Simulation summary

formula	system	theory	remark	result
4H-SiC (P63mc) with Te on 2.08% of the Si sites (1.0×10²¹ cm⁻³)	periodic array of neutral dopants, site beside 4 C (hexagonal), at the undoped r2SCAN lattice, site symmetry 3m, no spin-orbit coupling	LAK on r²SCAN geometries	not checked against measurements; another form is close in energy, and other methods may prefer it	computed mean energy of the Te p level in the gap (above the valence band edge) 2.02 eV; computed bottom of the Te p level in the gap (above the valence band edge) 1.76 eV; computed top of the Te p level in the gap (above the valence band edge) 2.09 eV; occupation of the in-gap Te p state 100 %; share on Te of the Te p level in the gap 33 %
an isolated pair of neutral Ne and Cl atoms	lowest electronic state found, relative to the separate atoms	scalar-relativistic LDA	not checked against measurements	interatomic potential at 2.6 Å -0.054 eV; interatomic potential at 2.8 Å -0.053 eV